We ran rev-vdW-DF2 on a single Co atom adsorbed on the H-passivated Si(100)-2×1 surface with one H per dimer atom (including reactive configurations with the surface) (remark: the same calculation in r2SCAN+rVV10 missed its lab check; it reacts with the surface, and a lower structure may well be missing) and found that its binding energy against the free atom (positive if bound) is 3.91 eV. We ran TASK on interstitial H near the interface of amorphous HfO2 on amorphous In3GaZn2O8 (6.3 Å into the amorphous In3GaZn2O8 from interface 1, bonded to 1 O at charge +1, bonded to 2 In at charge -1) (remark: one site in one model; a metastable level in HSE06; the glass itself may hold the carrier; its depth differs with its charge; the same calculation in HSE06 missed its lab check) and found that its transition level above valence band of amorphous In3GaZn2O8 (0/-1) is 0.52 eV. We ran rev-vdW-DF2 on SiI3N(CH3)2 surface species on an WSi2(112) slab (tetragonal, Si-terminated) (remark: this method missed its lab check on binding energies) and found that its harmonic free energy of adsorption at 10 Pa (200 °C) is 0.33 eV, its harmonic free energy of adsorption at 10 Pa (300 °C) is 0.64 eV and its harmonic free energy of adsorption at 10 Pa (400 °C) is 0.94 eV. When an ordered monolayer of the alcohol C12H26O (R-OH → RO* + ½ H2, R = dodecyl) on bare W(110) substrate is calculated with BEEF-vdW on rev-vdW-DF2 geometries (remark: not checked against measurements; a small difference, which magnifies errors), the reaction energy per added molecule (on going from 3.54 to 4.04 per nm², negative if favourable) is -1.9 eV and the reaction energy per added molecule (on going from 4.04 to 4.72 per nm², negative if favourable) is -1.8 eV.